1. MgAuIn in F4̄3m: DFT-LDA stiffness matrix element C44 24.23 GPa, Poisson's ratio (Voigt–Reuss–Hill average) 0.369, longitudinal acoustic velocity (polycrystalline average) 3.584 km/s, shear sound speed (polycrystalline) 1.631 km/s, Debye temperature (elastic) 197.0 K
2. Sr₂PdAuN in P4/mmm: PET-MAD-S 1.6 (machine-learned potential) stiffness matrix element C44 24.93 GPa, Poisson's ratio (Voigt–Reuss–Hill average) 0.269, longitudinal acoustic velocity (polycrystalline average) 3.935 km/s, shear sound speed (polycrystalline) 2.212 km/s, Debye temperature (elastic) 260.0 K